Simulation summary

N_O near the a-Al2O3/a-InGaZn4O7 interface, distance from interface 1 into the amorphous InGaZn4O7: 2.2 Å by TASK (remark: one site in one model; a metastable level in HSE06; the glass itself may hold the carrier; the same calculation in HSE06 missed its lab check) → +1/0 CTL referenced to the VBM of amorphous InGaZn4O7 0.13 eV
N_O near the a-HfO2/a-InGaZn4O7 interface, z = 0.7 Å into a-HfO2 (z = 0 at interface 2), bonding neighbors: 3 Hf by HISS (remark: one site in one model; a metastable level in HSE06; the defect moves or rebonds away from this site; includes a wider rearrangement of the stack; not converged with the cell's size; its depth differs with its charge; the same calculation in HSE06 missed its lab check) → +4/+3 CTL referenced to the VBM of amorphous InGaZn4O7 3.34 eV